MnIrAl2 (I4/mmm); r²SCAN; quadrupole coupling size (Al): 1.70 MHz; highest NQR line (Al): 0.511 MHz
Sc5Mg2Ni2Cu (P4/mbm, tetragonal); r²SCAN; quadrupole coupling size (Ni): 18.9 MHz; highest NQR line (Ni): 10.8 MHz; field gradient Vzz (Cu): 0.78 ×10²¹ V/m²; field gradient's asymmetry (Cu): 0.00; quadrupole coupling size (Cu): 4.14 MHz; highest NQR line (Cu): 2.07 MHz